Calculated properties

Crystal	Symmetry	Case	Method	Result
YAgTe2	P-421m	Y on Ag's site	r²SCAN+rVV10 with HSE06 band edges	number of unpaired electrons (q = +2) 0.00; number of unpaired electrons (q = +1) 1; number of unpaired electrons (q = 0) 0.00
IrSbS	Pbca, orthorhombic	V$_{Ir}$	r²SCAN with HSE06 band edges	number of unpaired electrons (q = 0) 1; number of unpaired electrons (q = -1) 0.00; number of unpaired electrons (q = -2) 1; number of unpaired electrons (q = -3) 0.00